First-principles data

[r2SCAN on an unrelaxed geometry taken from a crystal] gaseous Mn2(C8H19N2)2(NEt2)2 (C8H19N2 has SMILES CC[N-]C(C)(C)CN(C)C), from the crystal with space group P-1, 2 formula units per primitive cell (remark: the crystal's bond lengths may be wrong, to judge by measurements): energy of the S = 5 state relative to the broken-symmetry S = 0 state = 25.0 kJ/mol, energy of the broken-symmetry S = 1 state relative to the broken-symmetry S = 0 state = 144.0 kJ/mol, energy of the S = 4 state relative to the broken-symmetry S = 0 state = 161 kJ/mol, energy of the broken-symmetry S = 2 state relative to the broken-symmetry S = 0 state = 197.0 kJ/mol, energy of the S = 3 state relative to the broken-symmetry S = 0 state = 215 kJ/mol, energy of the S = 0 state relative to the broken-symmetry S = 0 state = 566 kJ/mol